Task: estimate the ωB97X-D3(BJ) result for the entrance-channel complex of the gas-phase Hf(OH)2Cl2 + H2O → Hf(OH)3Cl + HCl protolysis (S = 0).
Answer: d(Hf–Cl) for the bond broken by the reaction 2.41 angstrom, Mayer bond order (MBO) of the Hf–Cl bond cleaved during the reaction 0.92, d(H–O) for the bond broken by the reaction 0.97 angstrom, Mayer bond order (MBO) of the H–O bond cleaved during the reaction 0.95, Hf-O bond distance (bond that forms during the reaction) 2.36 angstrom and Mayer bond order of the new Hf–O bond made by the reaction 0.32

Q: What does ωB97X-D3(BJ) give for an intermediate of the gas-phase reaction HfCl4 + Si(OH)3(Si(OH)3) → Hf(Si(OH)3)Cl3 + SiCl(OH)3 (singlet, whose only reacting bonds are the old Si-Si and the new Si-Cl, off the path; second reactant: a molecular model of an oxygen vacancy, which is an Si-Si bond; surface modeled: silica)?
A: The d(Hf–Cl) for the bond broken by the reaction is 4.85 angstrom, the Mayer bond order (MBO) of the Hf–Cl bond cleaved during the reaction is 0.00, the length of the Si-Si bond cleaved in the reaction is 2.30 angstrom, the Mayer bond order of the Si-Si bond cleaved in the reaction is 0.91, the Hf-Si bond distance (bond that forms during the reaction) is 3.51 angstrom and the Mayer bond order of the new Hf–Si bond made by the reaction is 0.00.